{"compound": "α-quartz silica", "system": "(Vac_O–S_O) defect complex, spin-polarized, total moment 1 μB at charge state -1 and 0 μB at charge state -2, not the lowest-energy structure but a metastable one at charge state -1", "method": "DD-r²SCAN", "remark": "the same atoms are lower as another defect; it has rearranged away from the named sites; such values missed their lab check", "ΔE_rel at q = -1, initial geometry q = -2 [eV]": 3.40, "ΔE_rel at q = -2, initial geometry q = -1 [eV]": 2.30}
{"compound": "β-gallium oxide", "space_group": "C2/m", "system": "point defect Ni_Ga, Ga sublattice position coordinated by 6 O atoms, mean separation 2.00 Å, total spin magnetization 0 μB (charge state +1), 1 μB (charge state 0)", "method": "hybrid DFT (HSE06)", "remark": "such values missed their lab check", "ΔE_rel at q = +1, initial geometry q = 0 [eV]": 1.00, "Huang-Rhys parameter for charge state +1, from the relaxed geometry of charge state 0": 19, "ħω_eff, charge state q = +1, along the +1/0 configuration coordinate [meV]": 45, "ΔE_rel at q = 0, initial geometry q = +1 [eV]": 1.03, "Huang-Rhys parameter for charge state 0, from the relaxed geometry of charge state +1": 22, "ħω_eff, charge state q = 0, along the +1/0 configuration coordinate [meV]": 41}
{"compound": "gaseous TaCl4", "system": "10 Pa in a N2 background of 100 Pa", "method": "unimolecular rate theory on PBE0-D3(BJ)", "remark": "the same calculation in ωB97M-V missed its lab check on main-group rates; a ground state's spin is unsure", "log10 of the upper limit to the total single-step unimolecular decomposition rate in s⁻¹ at 100 °C": -43.9, "log10 of the upper limit to the total single-step unimolecular decomposition rate in s⁻¹ at 200 °C": -31.2, "log10 of the upper limit to the total single-step unimolecular decomposition rate in s⁻¹ at 300 °C": -23.0, "log10 of the upper limit to the total single-step unimolecular decomposition rate in s⁻¹ at 400 °C": -17.3}
{"compound": "gas-phase reaction MoO2Cl2(CO) → MoO2Cl2 + CO", "method": "r²SCAN-D4//PBE0-D3(BJ)", "remark": "this method missed its lab check; a ligand is only loosely held", "DH_298 (bond dissociation enthalpy) [kJ mol⁻¹]": 5.3}
{"compound": "amorphous Al2O3 with 7.2×10¹⁴ OH/cm²", "system": "reaction C4H10O3P* + H* → BuPO3H2 at a full inhibitor layer of butylphosphonic acid (bound by BuPO3H2 + OH* → PC4H10O3* + H2O; 5.4 per nm²), simulation cell cross-section 1.11 nm²", "method": "transition-state theory on HSE06-D3(BJ)//r²SCAN+rVV10", "remark": "r2SCAN+rVV10 missed its lab check on layers' densities and losses; a higher saddle may lie on the way; one patch of a glass that a learned potential made; the slab has a lower form", "Arrhenius activation energy in the forward direction at 250 °C [eV]": 1.34, "log10 of the forward rate constant in s⁻¹ at 250 °C": 0.1}
{"compound": "W2 cluster adsorbed on the bare (100) surface of distorted cubic TaN", "system": "best structure from the search, no reaction with the substrate", "method": "r²SCAN+rVV10", "remark": "this method missed its lab check; rests on an intact structure that is metastable against reacting with the surface; the slab's magnetism may be an artefact; a soft, vacancy-free slab, unlike the real crystal", "energy gain per atom on clustering of isolated adatoms (positive if clustering is favourable) [eV]": 0.98, "E_(N−1) + E_1 − E_N (adsorbed clusters and isolated adatom) [eV]": 1.96, "energy per atom relative to the bulk metal [eV]": 3.17, "mean adsorption energy per atom relative to free atoms (positive = exothermic) [eV]": 5.18}
{"compound": "bare Cu(111)", "system": "ordered monolayer of the carboxylic acid C7HF5O2 (R-COOH → RCOO* + ½ H2, R = pentafluorophenyl), 3.04 molecules per nm², 1 per cell", "method": "rev-vdW-DF2", "remark": "this kind of calculation missed its lab check; such tilts were far too large", "tail tilt angle θ from the surface normal [deg]": 48}
{"compound": "formation of MoO(OH)* and Cl* from MoO(OH)Cl* on the Mo/N-terminated β-Mo2N(001) slab", "method": "rev-vdW-DF2", "breaking Mo-Cl bond distance at the TS [Å]": 3.25, "transition-state imaginary-mode wavenumber with immobile slab atoms, sign dropped [cm⁻¹]": 50, "net charge on the adsorbate at the saddle point (Bader partitioning) [e]": -1.18, "E_ZPE(TS) − E_ZPE(IS) [eV]": -0.01}
{"compound": "clean Ge(001) 2×1", "system": "reaction GeH4(g) → GeH3* + H* (dissociative adsorption; GeH3 goes to the Ge atom and H to the Si atom) at the two atoms of one dimer (bare Ge and bare Si), periodic surface cell, 2.56 nm²", "method": "transition-state theory on HSE06-D3(BJ)//r²SCAN+rVV10", "remark": "r2SCAN+rVV10 missed its lab check on barriers", "log rate (base 10, s⁻¹ per free site) with the gas at 1 Torr as the initial state, at 300 °C": 2.7, "log rate (base 10, s⁻¹ per free site) with the gas at 1 Torr as the initial state, at 400 °C": 2.7, "log rate (base 10, s⁻¹ per free site) with the gas at 1 Torr as the initial state, at 500 °C": 2.8, "log10 of the rate coefficient in s⁻¹ for crossing the barrier out of the adsorbed state at 300 °C": 8.0, "log10 of the rate coefficient in s⁻¹ for crossing the barrier out of the adsorbed state at 400 °C": 8.7, "log10 of the rate coefficient in s⁻¹ for crossing the barrier out of the adsorbed state at 500 °C": 9.2}
{"compound": "p(2×2) asymmetric-dimer reconstruction of clean Si(100)", "system": "surface Si atom (bonded to 3 Si, and to Ti of the adsorbate; 0.1 Å below the adsorbate-free surface's top heavy atom; one of 2 alike) beside reacted TiBr4 (split into Br3Ti (on Si) and Br (on Si)), θ = 0.85 nm⁻²", "method": "r²SCAN ΔSCF on r²SCAN+rVV10 geometries", "remark": "its lab check passed, but had no case like this; other products may be lower", "Si 2p3/2 core ionization energy (relative to the vacuum level of the surface with no adsorbate, calibrated using one experimental peak) [eV]": 104.06, "ΔBE(Si 2p3/2) vs. the substrate peak [eV]": -0.19, "Si 2p3/2 CLS in the initial-state approximation, relative to the substrate peak [eV]": 0.00, "core-hole screening contribution to the Si 2p3/2 BE shift relative to the substrate signal [eV]": -0.19}
{"compound": "amorphous mixed oxide of indium, gallium and zinc in the atomic proportions 1:3:2", "system": "O atom (bonded to 2 Ga and 1 Zn at 1.84 to 1.97 Å) (the higher in coupling of 2 such), pristine structure from quench run 3", "method": "DFT (r2SCAN)", "remark": "such values missed their lab check; a learned potential made the glass", "¹⁷O quadrupole coupling constant (C_Q) [MHz]": 4.42, "electric field gradient asymmetry parameter": 0.85}
{"compound": "ruthenium", "space_group": "P6_3/mmc", "system": "solute element Au at the (0001)-oriented free surface, one Au atom for each 8.1 Å of step, square-microfaceted close-packed A step, on a non-reconstructed (01-19) vicinal face whose terraces average 10.5 Å across and are bounded alternately by A and B steps, measured from Au embedded mid-terrace in place of an outermost-layer Ru atom", "method": "RPBE on rescaled PBEsol geometries", "remark": "not checked against measurements; a single point with large forces left, so relaxing it would change the energy", "relative energy of the solute on a step-edge Ru lattice site [eV]": -0.33, "substitutional site energy at a surface-layer Ru position at the step bottom [eV]": 0.48, "E_site (solute adatom attached to the step, μ_Ru = E_bulk per atom) [eV]": -0.33, "relative energy of the adatom-on-terrace configuration (additional Ru atom taken at the bulk energy per atom) [eV]": 0.23}